{"compound": "rhombohedral BiHf2LiO6", "space_group": "R3", "method": "PBEsol", "average volume per atom [Å3/atom]": 13}
{"compound": "monoclinic GeIr3PtSi3", "space_group": "Pm", "system": "+2.4% uniaxial strain parallel to [010]", "method": "MACE-MPA-0 (machine-learned potential)", "ΔE vs. the undeformed cell [meV atom⁻¹]": 3.463, "stress along the uniaxial loading direction (positive for tension) [GPa]": 3.101}
{"compound": "hexagonal InMo3S3", "space_group": "P6_3/m", "method": "LDA", "modulus of rigidity (Hill average) [GPa]": 27.58, "E_Hill [GPa]": 69.45, "elastic tensor component C11 [GPa]": 41.33, "elastic tensor component C12 [GPa]": 18.50, "elastic tensor component C13 [GPa]": 34.43, "elastic tensor component C33 [GPa]": 339.2}
{"compound": "cubic BaF2", "space_group": "Fm-3m", "system": "+1.6% uniaxial deformation along [111], cell otherwise fixed", "expt.": "unstrained BaF2 (fluorite, Fm-3m): static permittivity = 7.32 (298 K)", "method": "PBE", "low-frequency dielectric constant": 10}
{"compound": "SnSiO4", "space_group": "Cmmm", "system": "-1% biaxial strain in the (001) plane", "method": "PBEsol", "lattice parameter a [Å]": 6.212, "lattice parameter b [Å]": 6.371, "lattice constant c [Å]": 2.977, "mass per unit volume [g/cm^3]": 5.942, "mean distance to the closest neighbouring atom [Å]": 1.831, "minimum first-shell coordination distance d_min of Si [Å]": 1.743}
{"compound": "orthorhombic HfN2Ti", "space_group": "Pmmn", "system": "biaxially strained by +3% in the (001) plane", "method": "PBEsol", "DOS within ~0.2 eV of E_F [states/eV per atom]": 0.387, "ΔE vs. the undeformed cell [meV atom⁻¹]": 30.96, "mean in-plane stress (negative in compression) [GPa]": 15.61}
{"compound": "orthorhombic GeSb2SeTe3", "space_group": "Imm2", "method": "PET-OMAD-S (machine-learned potential)", "remark": "without LO-TO splitting", "highest-frequency Γ mode without LO–TO splitting [1/cm]": 171}
{"compound": "Ba2ZrSnO6", "space_group": "P4/mmm", "method": "r2SCAN", "mass per unit volume [g/cm^3]": 6.639, "mean distance to the closest neighbouring atom [Å]": 2.246, "lattice parameter a [Å]": 4.182, "lattice constant c [Å]": 8.302, "mean distance d_avg of the 6 nearest atoms from the Zr site [Å]": 2.094}